4H-SiC (P63mc), Mg on Si's site, on the quasi-cubic site of Si, net spin 1 μB at charge -1 and 0 μB at charge -2
functional: HSE06 + one-dimensional multiphonon theory
remark: from an extrapolated curve; other routes probably dominate; such values missed their lab check badly, and real capture can be far faster
hole trapping cross-section at 300 K, direct multiphonon mechanism, trap charge -2 before capture: 4.2e-16 cm²
hole trapping cross-section at 150 K, direct multiphonon mechanism, trap charge -2 before capture: 6.5e-16 cm²
hole trapping cross-section at 450 K, direct multiphonon mechanism, trap charge -2 before capture: 4.6e-16 cm²
direct multiphonon rate coefficient for hole capture at T = 300 K into the defect with initial charge q = -2: 3.9e-09 cm³/s
activation energy of the hole capture cross section near 300 K for charge state -2: 0.00 eV

amorphous In-Ga-O (In:Ga = 2:1) containing one interstitial O$_2$ molecule, charge -1, as a superoxide ion, with O bonded to In at 2.33 Å, and O bonded to Ga at 2.09 Å, In at 2.27 Å
functional: DFT-r2SCAN
remark: a learned potential made the glass
bond distance R_O–O: 1.313 Å
highest defect-mode frequency in the harmonic, fixed-host approximation: 1205 cm⁻¹
mean q$_{Bader}$ of that O: -0.40 e

low-density amorphous structure of InGaZnO$_4$ at 4.75 grams per cubic centimetre, O atom (bonded to 2 In and 1 Zn; to 3 In and 1 Zn without the defect; 3.05 Å from the defect) at interstitial H (charge -1; as a hydroxyl; nearest metals Ga at 2.4 Å, In at 2.5 Å, In at 2.6 Å, In at 2.8 Å and Ga at 3.0 Å)
functional: LAK on r2SCAN geometries
remark: such values missed their lab check; a learned potential made the glass; it may ionize in a larger cell; metals trap two of the electrons, and in HSE06 such forms are almost never as stable as charge +1
¹⁷O quadrupolar coupling constant C_Q: 4.06 MHz

Ir substituting for Pt in free-standing monolayer 1T-PtSe$_2$
functional: r2SCAN+rVV10
remark: such values missed their lab check
(+/0) CTL above the VBM: -0.24 eV
(+/0) CTL below the CBM: 1.81 eV
ε(+1/0) − E$_{vac}$: -6.19 eV
(0/−) CTL above the VBM: 0.57 eV
(0/−) CTL below the CBM: 1.00 eV
ε(0/-1) − E$_{vac}$: -5.38 eV

SiHF* → SiH* + F* on Ni/Si-terminated NiSi(111)
functional: optB88-vdW//rev-vdW-DF2
remark: the same calculation in rev-vdW-DF2 missed its lab check; the surface itself rearranges
forward activation barrier from the adsorbed reactant: 0.43 eV

amorphous SiO$_2$ sandwiched between Mo(110) electrodes with 1.8 additional O atoms/nm², Si atom (bonded to 2 O at 1.64 to 1.65 Å and 4 Mo at 2.55 to 2.98 Å; 2.0 Å into the amorphous SiO2 from the electrode's outer plane) in a stack
functional: PBEsol ΔSCF on r2SCAN geometries
remark: atoms' shifts narrowly missed their lab check; one small model of the interface; the stack has a lower, rebuilt form; the oxide's binding energies are probably too high
binding energy of the silicon 2p core level from the Fermi energy, calibrated using one experimental line: 100.69 eV

CCCH$_2$CH$_2$CCHCH$_2$CH ring adsorbed on Ru(0001)
functional: r2SCAN+rVV10//rev-vdW-DF2
remark: the same calculation in rev-vdW-DF2 missed its lab check
formation energy relative to CH$_4$(g) and H$_2$(g): 7.70 eV

gas-phase reaction e + V(OH) → OH⁺ + V + 2e
functional: PBE0-D3(BJ)//ωB97X-D3(BJ)
remark: not checked against measurements; a ground state's spin is unsure
thermodynamic threshold energy at 0 K: 17.67 eV

electron-induced fragmentation of gas-phase ZrI into I⁺, a neutral zirconium atom and 2 outgoing electrons
functional: r2SCAN-D4//ωB97X-D3(BJ)
remark: not checked against measurements; includes a large, rough spin-orbit shift; a ground state's spin is unsure; an atom's spin-orbit lowering may be too small
thermodynamic threshold energy at 0 K: 14.05 eV

(0001) face of beta-Si$_3$N$_4$ carrying 6.0 NH$_2$ sites and 6.0 NH sites per nm², band of the Si-H stretch of SiH3 bonded to N (2 modes per cell) at the reacting site after the step N-H* + SiH3(NiPr2) → N-SiH3* + HNiPr2, in-plane cell area of 1.5 nm²
functional: r2SCAN+rVV10
remark: the product may have lower forms
average length of the bonds undergoing the stretching vibration: 1.488 Å
Cartesian harmonic force constant k coupling the two atoms along their bond: 15.9 eV/Å²

Langmuir–Hinshelwood step Al(CH$_3$)$_3$* + MoCl$_5$* → Al(CH$_3$)$_3$Cl* + MoCl$_4$* on Mo(321)
functional: r2SCAN+rVV10//rev-vdW-DF2
remark: this method puts whole depositions too far uphill
Δ$_r$E for separately adsorbed species: 0.19 eV

reactant complex of the gas-phase reaction Al(CH3CH(CH3)O)(CH3)2 + cyclo[OSiH2OSiH2OSiH2OSiH2] → Al(OSiH2OSiH2OSiH2OSiH2OCH(CH3)2)(CH3)2, singlet; second reactant: a molecular model of a siloxane ring of four Si; surface modeled: silica
functional: PW6B95-D3(BJ)//ωB97X-D3(BJ)
remark: not checked against measurements
enthalpy minus the summed enthalpies of the isolated reactants, all at 298 K: -81.5 kJ mol⁻¹